Formula, Space group, Case, Method, Remark, Result
C4H4GaI3N2, P-1, ε_biax = +0.8% in the (001) plane, DFT (LDA), -, reciprocal of the direction-averaged inverse hole effective mass 2.304 m_0
AlVTa2O8, I-4, -, DFT-r2SCAN, -, reciprocal of the direction-averaged inverse hole effective mass 4.643 m_0; maximum atom-resolved spin moment 1.798 μ_B
BeCu2HfTe4, I-4, -, HLE16, -, reciprocal of the direction-averaged inverse hole effective mass 0.728 m_0
Ga4BP5, R3m, at 3 GPa, DFT-r2SCAN, -, reciprocal of the direction-averaged inverse hole effective mass 0.239 m_0
Sn2ZrPbO6, P4mm, 5 GPa, DFT-r2SCAN, doubtful, reciprocal of the direction-averaged inverse hole effective mass 0.739 m_0
CaAsP2, P-1, -, DFT-PBEsol, doubtful: it relaxed to a cell whose proportions differ from the given one's by over 8%, reciprocal of the direction-averaged inverse hole effective mass 0.359 m_0; modulus of rigidity (Hill average) 30.99 GPa; Hill-averaged Young's modulus 78.22 GPa; ν_VRH 0.262; aggregate compressional wave velocity VP 5.216 km s⁻¹
CdN4H8Cl2, C2/m, -, LAK, doubtful, reciprocal of the direction-averaged inverse hole effective mass 1.878 m_0
KNaTlPO4, I-4, -, HLE17, doubtful, reciprocal of the direction-averaged inverse hole effective mass 2.041 m_0
CsKInBi, R3m, 1.5 GPa, BLYP, -, reciprocal of the direction-averaged inverse hole effective mass 0.671 m_0
LaBi2O4Cl, P4/mmm, "under biaxial strain of +1% in the (001) plane, other dimensions fixed", vdW-DF-C09, -, reciprocal of the direction-averaged inverse hole effective mass 1.066 m_0
ordered Ga0.8Al0.2As, I-4, ε_biax = +0.5% in the (001) plane, DFT-r2SCAN, -, reciprocal of the direction-averaged inverse hole effective mass 0.170 m_0; strain energy per atom 0.383 meV atom⁻¹; mean biaxial stress (tension positive) 0.609 GPa
Mg3OSe2, Immm, -, DFT-PBEsol, -, reciprocal of the direction-averaged inverse hole effective mass 0.522 m_0; median optical excitation energy 6.037 eV
NaMgSb, P4/nmm, -, DFT (LDA), -, reciprocal of the direction-averaged inverse hole effective mass 0.385 m_0
CsBiSSe, R3m, ε_biax = +0.8% in the (0001) plane, DFT (LDA), -, reciprocal of the direction-averaged inverse hole effective mass 0.639 m_0; strain energy per atom 0.741 meV atom⁻¹; mean biaxial stress (tension positive) 0.514 GPa
ordered Sr0.5Ca0.5Ti2O5, P1, -, DFT-r2SCAN, doubtful, reciprocal of the direction-averaged inverse hole effective mass 3.771 m_0
Lu2NiO4, Fmmm, -, DFT-r2SCAN, doubtful, reciprocal of the direction-averaged inverse hole effective mass 0.781 m_0
ordered Sn0.5Si0.5O2, F-43m, -, DFT-r2SCAN, doubtful, reciprocal of the direction-averaged inverse hole effective mass 2.580 m_0
AlTiTaO6, P42nm, -, DFT-r2SCAN, -, reciprocal of the direction-averaged inverse hole effective mass 1.877 m_0
Zn2GeSn3O6, Cm, -, DFT-r2SCAN, -, reciprocal of the direction-averaged inverse hole effective mass 1.578 m_0
Ag2HgSiS3Se, Cm, -, BEEF-vdW, -, reciprocal of the direction-averaged inverse hole effective mass 1.054 m_0
triclinic Mg2V2O7, -, ε_biax = +1.5% in the (001) plane, DFT-PBEsol, doubtful, reciprocal of the direction-averaged inverse hole effective mass 2.582 m_0
C5H3BrN2Te2, P1, 4 GPa, rVV10, -, reciprocal of the direction-averaged inverse hole effective mass 0.292 m_0
CO2, P42/mnm, 1.5 GPa, DFT (LDA), doubtful, reciprocal of the direction-averaged inverse hole effective mass 2.315 m_0
Cu2ZnSiS3Te, Amm2, "Cm ordering, 42% unlike pairs", DFT-PBEsol, -, reciprocal of the direction-averaged inverse hole effective mass 0.721 m_0; energy relative to the Cm ordering with 50% unlike pairs 9.981 meV atom⁻¹